First-principles data

Within evGW0 from r²SCAN, LiAgMgS₂ (P3m1, No. 156) is found to have a minimum direct band gap (evGW0) of 3.04 eV.
Within evGW0 from r²SCAN, InGa₃Se₆ (P1, No. 1) is found to have a minimum direct band gap (evGW0) of 2.39 eV.
Experiment gives RhSbAs (P21/c) a band gap of 0.4 eV (ceramic, 300 to 500 K, thermal gap, approximate, resistivity vs temperature). Within evGW0 from r²SCAN, RhSbAs (P2₁/c, No. 14) is found to have a minimum direct band gap (evGW0) of 0.89 eV.
K₂BrCl₅ (R3̄m, No. 166) was studied in evGW0 from r²SCAN, where its minimum direct band gap (evGW0) equals 5.58 eV.
Within evGW0 from r²SCAN, tetragonal ZrOS is found to have a minimum direct band gap (evGW0) of 1.92 eV.
Within evGW0 from r²SCAN, KZnAs (P-6m2) is found to have a minimum direct band gap (evGW0) of 1.46 eV.
Within evGW0 from r²SCAN, HgAl₂Te₄ (I4̄, No. 82) is found to have a minimum direct band gap (evGW0) of 2.40 eV.
LiNbRhIn (F4̄3m, No. 216) was studied in evGW0 from PBE, where its minimum direct band gap (evGW0) equals 1.23 eV.